Simulation summary

[HSE06 ΔSCF] a-SiO2-coated a-InGaZnO4, Si atom (bonded to 4 O at 1.60 to 1.67 Å; 4.3 Å from the defect's centre; 1.1 Å into the amorphous SiO2 from the interface) at an O vacancy with added N (charge +3; spin moment 2 μB; 0.2 Å into the amorphous InGaZnO4 from the interface) in a stack (remark: atoms' shifts narrowly missed their lab check; one small model of the interface; the mean of any spin-split line; includes a wider rearrangement of the stack; atoms move off their sites; the frozen core made Si's shifts 12% too large in test molecules): EB(Si 2p, with defect) − EB(Si 2p, same atom without defect) = 1.49 eV
[ωB97X-D3(BJ)] gaseous CH2FI, name: fluoroiodomethane: angle subtended at C by two H atoms = 112 deg, H–C–I angle = 107 deg